Calculated properties

- clean (2 × 1) Si(001) surface, band of the bend of SiH bonded to three Si (2 modes per cell) at the reacting site after the step GeH4(g) → GeH3* + H* (at the two atoms of one dimer (bare Si and bare Si)), A_cell = 2.4 nm²: r²SCAN+rVV10 (remark: not checked against measurements; the product may have lower forms) IR band intensity per simulation cell (electric field along the surface normal) 0.4 km/mol
- amorphous In-Ga-O with In:Ga = 3:1, O atom (bonded to 3 In and 1 Ga; 3.09 Å from the defect) at an O vacancy (charge 0; the missing O was bonded to 2 In and 2 Ga; nearest metals Ga at 1.7 Å, In at 2.3 Å, Ga at 2.4 Å, In at 2.5 Å and Ga at 3.5 Å): r²SCAN (remark: not checked against measurements; a learned potential made the glass; the structure isn't a minimum in HSE06; it may ionize in a larger cell; with the core hole its sign may differ) initial-state contribution to the O 1s binding energy shift from the average over O atoms in the defect-free film 0.60 eV, O 1s binding energy shift in the initial-state approximation, relative to the same atom without the defect 0.24 eV